Computed values

With GGA-PBEsol, we obtain for Fe₅CoPtNi (P4/mmm) a heat of formation of 0.0 eV atom⁻¹.

With GGA-PBE, we obtain for Ba3Pb3V4S16 (C2/m) (remark: doubtful: it includes the strain energy of another functional's geometry) a heat of formation of -1.0 eV atom⁻¹.

With GGA-PBE, we obtain for VTa₃Si₄ (Pmm2) a heat of formation of -0.3 eV atom⁻¹.

With revPBE+D3(BJ), we obtain for PbSi₃C₄ (Amm2) (remark: doubtful: it includes the strain energy of another functional's geometry) a heat of formation of 0.3 eV atom⁻¹.

Calculations on La₂ScTaO₇ (Cmmm) with GGA-PBEsol yield a heat of formation of -3.3 eV atom⁻¹.

With GGA-PBEsol, we obtain for ScPt₃B (Pm-3m) a heat of formation of -0.6 eV atom⁻¹.

Calculations on InSbSe₂ (P3m1) with GGA-PBE yield a heat of formation of -0.2 eV atom⁻¹.

With GGA-PBE, we obtain for Cs₄RhAgC₄ (P-3m1) a heat of formation of 0.1 eV atom⁻¹.

Calculations on CoMn (Pm-3m) with GGA-PBEsol yield a heat of formation of 0.0 eV atom⁻¹.

With GGA-PBE, we obtain for Sr₂GaNbO₆ (Fm-3m) a heat of formation of -2.7 eV atom⁻¹.

Calculations on Pb₂ZrHfO₆ (P4/mmm) with r²SCAN yield a heat of formation of -2.8 eV atom⁻¹.

With GGA-PBE, we obtain for In3AsSb2 (P3m1) a heat of formation of -0.1 eV atom⁻¹.